Calculated properties

## monoclinic Al2Au2S3Se in C2, monoclinic, cell parameters taken from Ag2Al2S3Se
r²SCAN results
mean nearest-neighbour distance: 2.312 angstrom
⟨dNN⟩ (Au site, 4-fold coordination): 2.682 angstrom

## tetragonal InSb in P4/nmm, tetragonal, cell parameters taken from InBi
r2SCAN+D3(BJ) results
mean nearest-neighbour distance: 2.987 angstrom
⟨dNN⟩ (Sb site, 4-fold coordination): 2.987 angstrom

## tetragonal Pt3Nb2 in I4/mmm, tetragonal, cell parameters taken from Hf2Pt3
GGA-PBEsol results
mean nearest-neighbour distance: 2.763 angstrom
⟨dNN⟩ (Nb site, 14-fold coordination): 3.028 angstrom

## NiF3 in R-3c, on the lattice of PdF3
r²SCAN results
mean nearest-neighbour distance: 1.916 angstrom
⟨dNN⟩ (Ni site, 6-fold coordination): 1.916 angstrom

## monoclinic AlInB2N4 in Pm, monoclinic, cell parameters taken from GaAlB2N4
r²SCAN results
mean nearest-neighbour distance: 1.646 angstrom
⟨dNN⟩ (In site, 4-fold coordination): 2.014 angstrom

## monoclinic AuRbO2 in C2/m, monoclinic, cell parameters taken from KAuO2
HSE results
mean nearest-neighbour distance: 2.182 angstrom
⟨dNN⟩ (Rb site, 6-fold coordination): 2.762 angstrom

## monoclinic AlRbTe2 in C2/c, monoclinic, cell parameters taken from CsAlTe2
r²SCAN results
mean nearest-neighbour distance: 2.971 angstrom
⟨dNN⟩ (Rb site, 8-fold coordination): 4.056 angstrom

## Ga3PAsSb in C2221, on the lattice of Al3PAsSb
r²SCAN results
mean nearest-neighbour distance: 2.446 angstrom
⟨dNN⟩ (Ga site, 4-fold coordination): 2.503 angstrom

## CdI2-type SiS2, under uniaxial strain of +1% in the [11-20] direction, other dimensions fixed
r2SCAN+D3(BJ) results
mean nearest-neighbour distance: 2.296 angstrom
shortest Si–X distance (X in the first shell): 2.296 angstrom
maximum distance from Si to its first-shell neighbors: 2.310 angstrom

## monoclinic HgCdMn2S3Se in Pm, monoclinic, cell parameters taken from Zn2CdHgS3Se
HSE results
mean nearest-neighbour distance: 2.443 angstrom
⟨dNN⟩ (Mn site, 4-fold coordination): 2.432 angstrom

## rhombohedral IrNaSe2 in R3m, rhombohedral, cell parameters taken from NaIrS2
r²SCAN results
mean nearest-neighbour distance: 2.549 angstrom
⟨dNN⟩ (Se site, 3-fold coordination): 2.462 angstrom

## gray Se, shear strain of +3.38% between the [0001] and [1-100] directions
r2SCAN+D3(BJ) results
remark: doubtful: two programs disagree under rev-vdW-DF2
mean nearest-neighbour distance: 2.382 angstrom
shortest Se–X distance (X in the first shell): 2.382 angstrom
maximum distance from Se to its first-shell neighbors: 2.386 angstrom

## tetragonal HgTl2SiSe4 in I-42m, tetragonal, shear strain of +2.4% between the [110] and [001] directions
HSE results
mean nearest-neighbour distance: 2.610 angstrom
shortest Tl–X distance (X in the first shell): 3.357 angstrom
maximum distance from Tl to its first-shell neighbors: 4.099 angstrom

## Cs2AuBr in R3m, on the lattice of Cs2AuI
HSE results
mean nearest-neighbour distance: 3.808 angstrom
⟨dNN⟩ (Br site, 6-fold coordination): 3.804 angstrom

## NbRh3 in Pm-3m, -3% biaxial strain in the (111) plane, other dimensions held
r²SCAN results
mean nearest-neighbour distance: 2.652 angstrom
shortest Nb–X distance (X in the first shell): 2.652 angstrom
maximum distance from Nb to its first-shell neighbors: 2.707 angstrom

## rhombohedral ZnBa2Si in R3m, rhombohedral, cell parameters taken from Ba2AuSi
r²SCAN results
mean nearest-neighbour distance: 3.044 angstrom
⟨dNN⟩ (Zn site, 3-fold coordination): 2.611 angstrom

## Ca2PtSe in R-3m, on the lattice of Ba2PtSe
r²SCAN results
mean nearest-neighbour distance: 3.259 angstrom
⟨dNN⟩ (Ca site, 6-fold coordination): 3.262 angstrom

## rhombohedral In4BAs5 in R3m, rhombohedral, cell parameters taken from Ga4BAs5
r²SCAN results
mean nearest-neighbour distance: 2.324 angstrom
⟨dNN⟩ (In site, 4-fold coordination): 2.439 angstrom

## Ca3Tl3SeS2Cl3 in Cm, +2% uniaxial strain along [100], other dimensions held
r2SCAN+rVV10 results
mean nearest-neighbour distance: 2.853 angstrom
shortest Se–X distance (X in the first shell): 2.920 angstrom
maximum distance from Se to its first-shell neighbors: 3.067 angstrom

## NiAl2 in Pnnm, on the lattice of NiSi2
r²SCAN results
mean nearest-neighbour distance: 2.232 angstrom
⟨dNN⟩ (Al site, 6-fold coordination): 2.467 angstrom

## trigonal IrLiTe2 in P-3m1, trigonal, shear strain of +2.25% between the [11-20] and [1-100] directions
r²SCAN results
mean nearest-neighbour distance: 2.746 angstrom
shortest Li–X distance (X in the first shell): 2.923 angstrom
maximum distance from Li to its first-shell neighbors: 3.018 angstrom

## monoclinic In2ScS4Br in C2/m, monoclinic, cell parameters taken from ScBi2S4Br
HSE results
mean nearest-neighbour distance: 2.662 angstrom
⟨dNN⟩ (In site, 3-fold coordination): 2.572 angstrom

## orthorhombic PbSrO2 in Pmmn, orthorhombic, cell parameters taken from SrSnO2
r²SCAN results
mean nearest-neighbour distance: 2.185 angstrom
⟨dNN⟩ (Pb site, 2-fold coordination): 2.078 angstrom

## PtPdNi4 in F-43m, on the lattice of MnPdNi4
GGA-PBEsol results
mean nearest-neighbour distance: 2.448 angstrom
⟨dNN⟩ (Pt site, 16-fold coordination): 2.745 angstrom